First-principles data

Formula; Symmetry; Functional; Calculated minimum direct band gap [eV]
CrLiGe2O6; P21/c; vdW-DF3-opt2; 1.78